DFT results

With r2SCAN+U, we obtain for MnCr₂F₈ in #121 (temp. 600 K) a wavenumber below which vibrational modes carry 50% of the heat current of 84 cm⁻¹ and a wavenumber below which vibrational modes carry 90% of the heat current of 250 cm⁻¹.

Calculations on Sr3Al2WO9 in P-3m1 with r2SCAN (remark: without LO-TO splitting) yield a highest phonon wavenumber at q = 0 (without LO–TO splitting) of 857 cm⁻¹.

With r2SCAN+U, we obtain for Fe(PO₄)F in #15 (remark: may be too low, without LO-TO splitting) a highest phonon frequency ω_max of 1040 cm⁻¹.

With r2SCAN, we obtain for Lu₂Si₂O₇ in #14 a hull distance of 0.0 meV atom⁻¹, a cohesive energy Ec of 6.93 eV atom⁻¹ and a ρ_calc of 6.30 g/cm^3. Experimentally, Lu2Si2O7 (thortveitite type, monoclinic, C2/m) has a density of 6.23 g/cm³.